Computed values

With rev-vdW-DF2, we obtain for the band of the bend of CH bonded to two C and Hf (the 5th highest in wavenumber of 5 such; 2 modes per cell) at the reacting site after the step O-H* + Hf(MeCp)2Me(OMe) → O-Hf(MeCp)2(OMe)* + CH4 on Q³ α-cristobalite SiO2(101) surface (4.9 SiOH nm⁻²) (1.6 nm² supercell) (remark: not checked against measurements; the product may have lower forms) an IR intensity per cell from the dynamic dipole normal to the surface of 4.7 km/mol. Calculations on the band of the symmetric Si-H stretch of SiH3 bonded to Ge (one mode per cell) at the reacting site after the step SiH4(g) → SiH3* + H* (at the two atoms of one dimer (bare Ge and bare Ge)) on otherwise H-covered Si(001)-2×1 (2.4 nm² cell) with rev-vdW-DF2 (remark: not checked against measurements; the product may have lower forms) yield an IR intensity per cell from the dynamic dipole normal to the surface of 27 km/mol. With DFT-PBEsol, we obtain for the band of the bend of NH bonded to two Si (the highest in wavenumber of 4 such; one mode per cell) at the reacting site after the step N-HfCl3* + NH3 → N-HfCl2(NH2)* + HCl (earlier: HfCl4 binds at N-H and loses Cl as HCl) on (0001) surface of β-Si3N4 bearing 6.0 NH2 and 6.0 NH per square nanometer (1.5 nm² supercell) (remark: not checked against measurements; the product may have lower forms) an IR intensity per cell from the dynamic dipole normal to the surface of 0.3 km/mol.